InGaSeTe (R3m), two-dimensional (2D) nanosheet, 3 monolayers
functional: HSE06@PBE
remark: doubtful
ionisation energy: 4.77 eV

Si4Ge3C (P-43m), neutral germanium-on-carbon antisite (Ge_C), 32 atoms per supercell
functional: DFT-LDA
average outward relaxation of the first-neighbor shell around the defect: 0.396 Å
maximum host-atom displacement Δr_max: 0.396 Å

(110)-oriented C11b WSi2 surface, 9.0 Å thick film
functional: AM05
remark: doubtful: it includes the strain energy of another functional's geometry
surface formation energy: 2.55 J/m2

(0001)-oriented A-type Y2O3 surface, 17.7 Å thick film
functional: WC
calculated band gap: 4.26 eV
experiment: bulk Y2O3 (Ia-3): band gap 5.6 eV (approximate value)

NiCo2SiGe (P-6m2)
functional: GGA-PBEsol
electronic density of states near the Fermi level (within about 0.2 eV): 0.898 states/eV per atom

LiCo2O4 (P2/m)
functional: GGA-PBEsol
maximum spin magnetic moment on a single atom: 0.476 μB

ScZr2CN2 (P3m1), zirconium-site niobium (Nb_Zr) (next to 3 C and 3 N), 25% Nb doping
functional: r²SCAN
electronic density of states near the Fermi level (within about 0.4 eV): 0.232 states/eV per atom

(110)-oriented HfZrO4 surface (I41/a), 5.3 Å thick film
functional: GGA-PBE
surface formation energy: 1.60 J/m2

CsRbSr2Cl6 (Amm2)
functional: PBE+D3(BJ)
hole eff. mass (directional harmonic avg.): 1.793 m0
energy relative to the composition-weighted average of CsSrCl3 and RbSrCl3 in their Cmcm forms: 0.850 meV/atom

Si7Ge (R3)
functional: Tersoff (force field)
mixing energy relative to Ge and Si in the R-3 structure: -2.563 meV/atom

Cu, thin film exposing the (0001) face, thickness: approx. 10 Å
functional: GGA-PBEsol
lattice parameter a: 2.524 Å
average nearest-neighbor distance: 2.524 Å
z_max − z_min of the atomic positions: 8.259 Å

CdCl2-type CoCl2, two-dimensional (2D) nanosheet, 2 monolayers
functional: HSE03
magnetization M: 1.00 Bohr magnetons per atom